At the DFT-PBE level, ZrHfN2 [P-6m2] shows a DOS near EF (about ±0.4 eV) of 0.262 states/eV per atom.
At the DFT-r2SCAN level, an Al substitutional on Si (Al_Si) (site 5 of 5) in SiC [Cm] (on 1 of 15 sublattice sites) shows an a-axis length of 10.50 Å, a b-axis lattice constant of 3.042 Å, a c-axis length of 7.789 Å, an average of the 3 shortest interatomic distances from the doping site of 1.975 Å and a volume change per atom of 1.394 %.
At the DFT-PBEsol level, In2AlGaO6 [R3] shows a density ρ of 6.587 g/cc, an average distance from each atom to its closest neighbor of 1.958 Å, an a-axis length of 5.209 Å, a c-axis length of 13.59 Å, an average distance between Al and its 6 nearest neighbours of 1.943 Å and an average distance between Ga and its 6 nearest neighbours of 2.021 Å.
According to DFT-PBE, the (10-11) facet of Cu2Al3 [R-3m] (film 7.3 angstroms in thickness) has a surface energy of 1.03 J/m2.
At the PBE+D3(BJ) level, a 2D form of HfPtSe3Te [Pm] (layer count 2) (remark: doubtful) shows a DOS near EF (about ±0.2 eV) of 0.151 states/eV per atom.
According to PBE0@PBE, NaLiC2 [C2] has a theoretical maximum bandgap in the neighbourhood of the Fermi energy of 5.393 eV and a theoretical HOMO-LUMO energy gap ΔEHL of 5.393 eV.
According to DFT-PBE, the (101) facet of rutile TiO2 (film 12.5 angstroms in thickness) has an average distance from each atom to its closest neighbor of 1.876 Å, a film thickness measured between the outermost atomic centers of 11.43 Å and a minimum nearest-neighbour distance of 1.806 Å.
According to DFT-PBEsol, BaSrTiHfO6 [I-4] (remark: doubtful) has a me* of 0.67 m₀.